## c-BN, complex of a vacancy on the nitrogen sublattice and a carbon-on-nitrogen substitution, charge -1, spin 1/2, about Cs symmetry, nucleus: B with 4 N at 1.55 to 1.57 Å, 4.5 Å from the atom with the most spin
r2SCAN on HSE06 geometries results
remark: in a test radical the isotropic part was over 25% off the all-electron value
isotropic ¹¹B hyperfine coupling constant: 8.50 MHz
dipolar hyperfine coupling T of ¹¹B (A∥ = a_iso + 2T): 0.83 MHz